DFT results

[r²SCAN] interfacial phosphorus impurity on silicon lattice sites, NiSi2(001) on Si(001), 1.69×10¹⁴ cm⁻² (remark: the Fermi level reaches a band edge; an idealized interface; this method failed its lab check): electron barrier = -0.04 eV, hole barrier = 0.82 eV
[r2SCAN+rVV10 with HSE06 band edges] WTeSe on MoSe2 (remark: this method failed a lab check: barrier for holes): hole barrier from the lower sheet into the upper = -0.203 eV
[r2SCAN+rVV10 with HSE06 band edges] Fd-3m CoCr2O4(110) on Pnma LaScO3(001): valence offset (film less substrate) = 1.03 eV, conduction offset (film less substrate) = -0.95 eV
[HSE06 with spin–orbit coupling] Al0.125In0.875Sb/In0.125Al0.1875Ga0.6875Sb interface, (001) orientation, at the in-plane lattice constant of In0.5625Al0.4375Sb: electron barrier from the first layer into the second = -0.031 eV, hole barrier from the first layer into the second = -0.036 eV, theoretical first layer's gap = 0.336 eV, theoretical second layer's gap = 0.268 eV
[r2SCAN+rVV10 with HSE06 band edges] hexagonal CdSe(10-10) with a Na2Se(111) overlayer: valence offset (film less substrate) = -0.51 eV, conduction offset (film less substrate) = 0.98 eV
[r2SCAN+rVV10 with HSE06 band edges] AlGaAs2(112) [zincblende (110)] with a ZnO(11-20) overlayer: valence offset (film less substrate) = -1.41 eV, conduction offset (film less substrate) = -0.64 eV
[r2SCAN+rVV10] Bi(0001) on top of BaWO4(001) (remark: this method failed a lab check: a work of adhesion's change between two substrates): work of separation = 0.28 J/m², work of adhesion (at most twice the metal's surface energy) = 0.28 J/m², contact angle = 96 degrees
[HSE06 with spin–orbit coupling] Al0.75Ga0.25N/In0.125Al0.875N on AlN(10−10): electron barrier from the first layer into the second = -0.388 eV, theoretical first layer's gap = 4.989 eV, theoretical second layer's gap = 4.607 eV
[r²SCAN] Si0.3Hf0.7O2/monolayer MoSe2 gate stack (remark: a learned potential made the glass; this method failed its lab check): insulator density = 6.655 g/cm³, insulator's optical permittivity = 3.374
[r2SCAN+rVV10] Al(111) on SrPd2(111): work of separation = 2.53 J/m², shortest distance across = 2.48 Å, contact potential = 1.14 eV
[HSE] P-4m2 InGaP2(100) [zincblende (110)] on P-4m2 Ga2AsP(100) [zincblende (110)] (remark: not checked against measurements): valence offset (film less substrate) = -0.15 eV, conduction offset (film less substrate) = -0.12 eV
[r2SCAN+rVV10 with HSE06 band edges] GeS(001) with a ferroelectric orthorhombic HfO2(100) overlayer: valence offset (film less substrate) = -2.86 eV, conduction offset (film less substrate) = 1.49 eV
[r²SCAN] Mo3Si on InAlP2(110): interface energy = 1.56 J/m²
[r2SCAN with HSE06 band edges] Ti5Ge3 in contact with Si(001): electron barrier = 0.33 eV, hole barrier = 0.79 eV
[r2SCAN+rVV10] Hf(10-10) on Y2SiO5(20-1) (remark: this method failed a lab check: work of separation): work of separation = 1.75 J/m²
[r²SCAN] Al2O3/crystalline MoTaC2 interface, interfacial oxygen 7 nm⁻² (remark: a learned potential made the glass): work function of the parted electrode = 5.462 eV